Simulation summary

potassium silver gold phosphide K4AgAuP2 (space group #12) by PET-MAD-S 1.6+D3(BJ) (machine-learned potential) => polycrystalline transverse sound velocity 1.824 km/s, Debye temperature derived from elastic moduli 202.2 K
Ir3Pd intermetallic (space group #221) by PET-OMat-S (machine-learned potential) => polycrystalline transverse sound velocity 2.552 km/s, Debye temperature derived from elastic moduli 347.0 K
cesium potassium palladium chloride CsKPdCl4 (space group #74) by PET-OMAD-S (machine-learned potential) => polycrystalline transverse sound velocity 1.520 km/s, Debye temperature derived from elastic moduli 157.7 K
Rb8Se3S (space group #221) by PET-MAD-S 1.6+D3(BJ) (machine-learned potential) => polycrystalline transverse sound velocity 1.444 km/s, Debye temperature derived from elastic moduli 139.6 K
Si5GeN8 (space group #82) by DFT-PBEsol => polycrystalline transverse sound velocity 5.923 km/s, Debye temperature derived from elastic moduli 914.5 K
cadmium mercury zinc sulfide CdHgZnS3 (space group #8) by DFT-PBE => polycrystalline transverse sound velocity 1.955 km/s, Debye temperature derived from elastic moduli 225.8 K
Ti3C2N (space group #71) by PET-OMAD-S (machine-learned potential) => polycrystalline transverse sound velocity 5.739 km/s, Debye temperature derived from elastic moduli 888.3 K
Sn2GeSi (space group #156) by DFT-PBEsol => polycrystalline transverse sound velocity 2.067 km/s, Debye temperature derived from elastic moduli 228.1 K
Cd4Zn2Te5S (space group P1) by PET-MAD-S 1.6+D3(BJ) (machine-learned potential) => polycrystalline transverse sound velocity 1.722 km/s, Debye temperature derived from elastic moduli 184.4 K
Li4C2P3N (space group #38) by PET-OMat-S (machine-learned potential) => polycrystalline transverse sound velocity 2.266 km/s, Debye temperature derived from elastic moduli 276.8 K
MgZnHf2O6 (space group R3) by SevenNet-l3i5 (machine-learned potential) => polycrystalline transverse sound velocity 3.199 km/s, Debye temperature derived from elastic moduli 465.7 K
cadmium mercury zinc telluride CdHgZnTe3 (space group #1) by Stillinger-Weber (force field) => polycrystalline transverse sound velocity 1.654 km/s, Debye temperature derived from elastic moduli 174.0 K